wurtzite aluminum phosphide(101̄0) surface (space group P6₃mc), 10.0 Å film; PBE+D3(BJ); E_vac − E_VBM: 5.70 eV
SnSb₂Se₂Te₂ (space group R3m), ultrathin sheet, 1 layer; PBE+D3(BJ) (remark: doubtful); E_vac − E_VBM: 5.05 eV
2H-WTe2 (space group P63/mmc), sheet, 3 layers; HSE06@PBE; E_vac − E_VBM: 4.74 eV
YAlO3 (space group R-3c), (11-20) surface, 10.5 Å film; DFT-r2SCAN; E_vac − E_VBM: 6.80 eV
HfSiC₂(112̄0) surface (space group R3m), 8.3 Å film; DFT-r2SCAN; E_vac − E_VBM: 3.84 eV
Si₃GeSn₂(112̄0) surface (space group P3m1), 4.1 Å film, hydrogen-capped; DFT-PBEsol; E_vac − E_VBM: 5.02 eV
Sn₂KAsBr₂(112̄0) surface (space group P6̄m2), 4.2 Å film; DFT-r2SCAN; E_vac − E_VBM: 4.60 eV
quartz (silica) (space group P3₂21), (0001) surface plane, 9.1 Å film; HSEsol; E_vac − E_VBM: 9.66 eV [measured: SiO2 (amorphous): ionisation energy 9.4 eV]
NbOBrI (space group C2), ultrathin sheet, 1 layer; DFT-PBE; E_vac − E_VBM: 5.58 eV
cotunnite-type lead fluoride(010) surface, 7.7 Å film; DFT-PBE; E_vac − E_VBM: 6.79 eV
SnPtS₄ (tin platinum sulfide) (space group P2/m), ultrathin sheet, 2 layers; DFT (LDA); E_vac − E_VBM: 6.26 eV
calcium plumbate(010) surface (space group Pbam), 9.9 Å film; HSE06@PBE; E_vac − E_VBM: 6.29 eV
GaAl₂P₂As(112̄0) surface (space group P3m1), 5.9 Å film; HSE06@PBE; E_vac − E_VBM: 5.91 eV
W₂MoSeS₅, ultrathin sheet; DFT-PBE (remark: doubtful); E_vac − E_VBM: 5.47 eV
ZrGeO4 (space group I41/a), (001) surface, 5.3 Å film; DFT-r2SCAN; E_vac − E_VBM: 7.71 eV
lanthanum copper oxysulfide(112̄0) surface (space group P6̄m2), 6.0 Å film; PBE+U+D3; E_vac − E_VBM: 3.87 eV